## AuC4N3 (space group Ima2)
HSE06+D3 results
calculated bandgap: 4.50 eV

## NbAl (space group P21/m)
rev-vdW-DF2 results
N(E) within ~0.2 eV of EF: 0.569 states/eV per atom
average electron speed at the Fermi level: 3.930 10⁵ m/s

## Ag2CdSiTe4 (space group I-42m), same cell size and shape as Ag2ZnSiTe4
PBEsol results
frequency of the lowest Γ-point optical mode (negative values denote imaginary frequencies): 17.81 cm^-1

## Ca5NbO6 (space group C2/m), uniaxial strain ε = -1.2% along [100]
HSE06 results
remark: doubtful: this method may have relaxed the cell to another structure than the given one
N(E) within ~0.4 eV of EF: 0.212 states/eV per atom

## TiNb2 (space group Cmcm)
r2SCAN+SOC results
cell volume per atom: 17.7 Å³ per atom

## Hf4AgCu (space group P4/mmm)
MS-B86bl results
N(E) within ~0.4 eV of EF: 0.546 states/eV per atom

## YVIr2Al (space group I-4m2)
r2SCAN results
remark: without LO-TO splitting
highest Γ-point phonon frequency: 348 cm^-1

## Sn4Te4SeS (space group P2/m)
LDA results
bulk modulus B0: 43 GPa